Q: What does r2SCAN meta-GGA give for the (501) surface of Fe4Ir (I4/m)?
A: The surface formation energy is 2.71 J/m2.

Task: estimate the r2SCAN meta-GGA result for a (101)-oriented surface of Ga8RhCo4 (P4/mmm).
Answer: surface formation energy 1.33 J/m2

Task: estimate the r2SCAN meta-GGA result for a (104)-oriented surface of MnCa2BaPHF4 (P4/nmm).
Answer: surface formation energy 0.53 J/m2

Q: What does r2SCAN+U give for the (11-20) surface of MnHfO3 (R3c)?
A: The surface formation energy is 1.57 J/m2.

Q: What does r2SCAN meta-GGA give for a (001)-oriented surface of Ir2FeMn3 (Imma)?
A: The surface formation energy is 2.18 J/m2.

Task: estimate the r2SCAN+U result for a (0001)-oriented surface of V2NiCl6 (R-3).
Answer: surface formation energy 0.02 J/m2

Q: What does GGA-PBEsol give for a (100)-oriented surface of SnInV6 (Pm-3)?
A: The surface formation energy is 2.08 J/m2.

Task: estimate the r2SCAN meta-GGA result for a (101)-oriented surface of bismuth orthophosphate (Pnma).
Answer: surface formation energy 0.48 J/m2

Q: What does r2SCAN meta-GGA give for the (0001) surface of Li4Pm2TlAl (R-3m)?
A: The surface formation energy is 1.00 J/m2.

Q: What does r2SCAN+D4 give for the (10-10) surface of S (R-3)?
A: The surface formation energy is 0.17 J/m2.

Q: What does r2SCAN+rVV10 give for a (110)-oriented surface of marcasite cobalt disulphide?
A: The surface formation energy is 0.86 J/m2.

Q: What does r2SCAN+rVV10 give for a (211)-oriented surface of PbCdPd2 (Fm-3m)?
A: The surface formation energy is 1.13 J/m2.

Q: What does r2SCAN meta-GGA give for a (103)-oriented surface of tungsten digermanide (Pnma)?
A: The surface formation energy is 1.75 J/m2.

Task: estimate the r2SCAN meta-GGA result for a (111)-oriented surface of MnCrTiC (P4/nmm).
Answer: surface formation energy 2.00 J/m2

Q: What does r2SCAN meta-GGA give for a (100)-oriented surface of Ra4NaB3N6 (Im-3m)?
A: The surface formation energy is 0.68 J/m2.

Task: estimate the r2SCAN meta-GGA result for a (010)-oriented surface of bismuth indate (Pnma).
Answer: surface formation energy 0.90 J/m2